First-principles data

Task: estimate the DFT-r2SCAN result for hexagonal LaAgAu [P-6m2, No. 187].
Answer: width of hyperbolic range 0.00 eV and mean interband ε2 from 800 to 2500 nm 39

Task: estimate the r2SCAN+rVV10 result for rhombohedral K3La3HfSe8 [R-3m, No. 166].
Answer: volume 32.5 Å³/atom